Calculated properties

Ga3AlPAs3 in P3m1, no. 156 (+2% biaxial strain in the (0001) plane, other dimensions held) was studied in DFT (PBEsol), where its lowest optical phonon frequency at Γ (imaginary shown as negative) equals 49.42 1/cm. TiTaWPt in F-43m, no. 216 was studied in DFT (PBEsol), where its lowest optical phonon frequency at Γ (imaginary shown as negative) equals 140.4 1/cm, its λe-ph equals 0.565 and its mean free path of electrons at 300 K equals 3.396 nm. MnZn2CoSe4 in P-42m, no. 111 (+1.5% uniaxial strain along [001]) was studied in r2SCAN meta-GGA, where its lowest optical phonon frequency at Γ (imaginary shown as negative) equals 64.91 1/cm. Within r2SCAN meta-GGA, Ba2Zn4Al2SiGe in Amm2, no. 38 is found to have a lowest optical phonon frequency at Γ (imaginary shown as negative) of 56.16 1/cm. Co2Ni3Ag in P4/mmm (-1.5% biaxial strain in the (001) plane) was studied in DFT (PBEsol), where its lowest optical phonon frequency at Γ (imaginary shown as negative) equals 87.09 1/cm. ZrTaGaC in P-3m1, no. 164 was studied in HSE06 hybrid DFT, where its lowest optical phonon frequency at Γ (imaginary shown as negative) equals 67.79 1/cm. MnFeCoSn in Pmmm was studied in r2SCAN meta-GGA (remark: doubtful), where its lowest optical phonon frequency at Γ (imaginary shown as negative) equals 126.4 1/cm. ordered Cd0.6Hg0.4Se in I-4m2, no. 119 (+1% uniaxial strain along [100]) was studied in DFT (PBEsol), where its lowest optical phonon frequency at Γ (imaginary shown as negative) equals 21.26 1/cm.